Simulation summary

Formula, Space group, Case, measured, Functional, Remark, Result
orthorhombic Rh5In6, Immm, -, -, r²SCAN, -, unit cell dimension a 4.545 Å; b 6.253 Å; cell parameter along the c axis 13.63 Å; mass per unit volume 10.31 g cm⁻³; mean nearest-neighbour (NN) spacing 2.745 Å; shortest interatomic contact 2.739 Å
monoclinic Ca2RuCoSn4, Pm, -, -, GGA-PBEsol, -, cell volume per atom 21.2 Å^3/atom
rhombohedral SrMg4AgZn2, R-3m, -, -, r²SCAN, -, unit cell dimension a 4.663 Å; cell parameter along the c axis 29.27 Å
HfNb2P, Cmcm, -, -, r²SCAN, -, formation energy -0.85 eV/atom
orthorhombic Ti3Mo2Si3, Amm2, "v(Ti) (q = 0) defect (8-fold site), 32-site supercell", -, r2SCAN+SOC, -, density of states N(E) averaged over approximately EF ± 0.4 eV 0.693 states/eV per atom
rhombohedral CsInBr3, R-3, -, -, HISS, -, calculated Eg^dir 2.054 eV
cubic NaAg3S2, Fd-3m, "Ag(Na) (q = 0) defect, 24-site supercell", -, HSE, -, calculated width of the largest electronic gap close to EF 1.278 eV; calculated E_LUMO − E_HOMO 1.278 eV
elpasolite Rb2NaCuF6, -, -, -, PBEsol+U+D3, -, maximum local spin moment 1.123 μB
InGaAsSb, I212121, "Ge substituting for As, 12.5% Ge", -, TASK, -, calculated width of the largest electronic gap close to EF 0.427 eV; calculated E_LUMO − E_HOMO 0.000 eV
BaCaBiBr, R-3m, "(10-11) surface, 4.5 Å film", -, HSE, -, calculated band gap 2.04 eV
tetragonal FeCoNi8, P4/m, -, -, HSE, -, density of states N(E) averaged over approximately EF ± 0.4 eV 0.356 states/eV per atom; spin polarization around the Fermi energy -43.20 %; maximum local spin moment 3.504 μB
B20 cobalt monosilicide, P213, "Be(Si) defect, 25% Be-doped", -, WC, "doubtful: the moment doesn't fit the electron count, so bands are partly filled on this k-mesh", total spin moment per cell 1.817 μB; maximum local spin moment 0.492 μB
BaSr2SnO, P4/mmm, -, -, GGA-PBEsol, -, cell volume per atom 28.4 Å^3/atom
Li3SbO4, P2/c, "(110) surface, 7.6 Å film", -, HSE, -, surface energy γ 1.56 J m-2
trigonal Mg2ZnSb2, P3m1, "Mg(Zn) (q = 0) defect, 45-atom cell, chemical potentials of the pure elements", -, MACE-MPA-0 (machine-learned potential), -, formation energy -0.56 eV
SrSnO3, Imma, "Pd substituting for Sn, 1 in 6", "undoped SrSnO3 (perovskite, Pnma): optical gap = 4.06 eV", HSE, -, calculated width of the largest electronic gap close to EF 3.030 eV; calculated E_LUMO − E_HOMO 3.030 eV
monoclinic Ca2SnTe3, C2/m, "Pb(Sn) defect, 1 of 5 replaced", -, r²SCAN, -, unit cell dimension a 7.831 Å; b 13.64 Å; cell parameter along the c axis 4.527 Å; average bond length at the dopant site (6 nearest neighbors) 3.249 Å; per-atom volume change ΔV/V0 0.469 %
monoclinic PdP2S6, C2, "two-dimensional structure, 1L nanosheet", -, r2SCAN+D3(BJ), -, directionally averaged hole effective mass (harmonic mean) 0.638 m_e
triclinic Be2AlGaSi2N6, P1, -, -, HSE, -, formation energy -1.23 eV/atom
rhombohedral Mg4PtSn, R-3m, -, -, HSE, -, density of states N(E) averaged over approximately EF ± 0.4 eV 0.345 states/eV per atom
tetragonal Zr4PtCu, I422, -, -, PET-MAD-S 1.6 (machine-learned potential), -, formation energy -0.47 eV/atom
tetragonal La4AgAl, P4/mmm, "(1 0 1) slab, slab thickness = 10.9 Å", -, GGA-PBEsol, -, E_vac − EF 2.64 eV
tetragonal LaRh2Si2N, I4/mmm, -, -, WC, -, density of states N(E) averaged over approximately EF ± 0.2 eV 0.377 states/eV per atom
monoclinic Cu2Ge3O8, C2/m, -, -, r2SCAN+D3(BJ), not the ground state, magnetic moment 0.15 μB per atom
monoclinic TaNbP2, Pc, "S(P) defect (next to 4 Nb and 2 Ta), 12.5% S-doped", -, HSE, -, calculated E_LUMO − E_HOMO 0.000 eV
tetragonal Pd12CuIn3, P4/mmm, "Cd(In) defect (site 1 of 2), 1 of 6 replaced", -, LDA, -, density of states N(E) averaged over approximately EF ± 0.4 eV 0.855 states/eV per atom
Ta2Pt, I4/mmm, "(101) surface, 13.7 Å film", -, vdW-DF-C09, -, density of states N(E) averaged over approximately EF ± 0.2 eV 0.811 states/eV per atom
monoclinic In3Al2NP4, Cm, "(0 1 0) slab, slab thickness = 3.9 Å", -, LDA, doubtful: it includes the strain energy of another functional's geometry, surface energy γ 0.74 J m-2
orthorhombic BaHgSnS4, Ama2, "v(Hg) (q = 0) defect, 28-site supercell", -, WC, "doubtful: the moment doesn't fit the electron count, so bands are partly filled on this k-mesh", total spin moment per cell 1.745 μB; maximum local spin moment 0.472 μB
tetragonal Zr4Zn3Al, P4/mmm, "(1 1 0) slab, slab thickness = 4.3 Å", -, GGA-PBEsol, -, density of states N(E) averaged over approximately EF ± 0.2 eV 1.730 states/eV per atom
MgCu5, F-43m, "neutral Mg-on-Cu antisite (6-fold site), 48-atom cell", -, SOGGA, -, density of states N(E) averaged over approximately EF ± 0.4 eV 0.364 states/eV per atom
Lu2Ge2O7, C2/m, "neutral Lu vacancy, 33-atom cell", -, r2SCAN-L, -, total spin moment per cell 3 μB; maximum local spin moment 0.460 μB